DFT results

Crystal & System & Method & Remark & net charge on the attacked Si by Bader partitioning [e] & Bader charge of the leaving silicon [e] & Atoms-in-molecules (AIM) net charge of the molecule's attacking hydrogen [e] & net atomic charge of the transferred H from Bader analysis [e] \\
\hline
silicon-rich hydrogenated amorphous silicon nitride (SiN:H) with 13% H (modelled as Si52N56H16) & reaction Si-Si + H2 → Si-H + H-Si of one molecule with one Si-Si bond, at one 2.37 Å bond picked as typical, with the attacked Si bonded to 1 H, 2 N and 1 Si, and the leaving Si to 2 N and 2 Si at angles of 105°, 115° and 124° to the bond, in the product & r2SCAN+rVV10 & the glass is a bond-switching model & 2.89 & 2.26 & -0.68 & -0.67 \\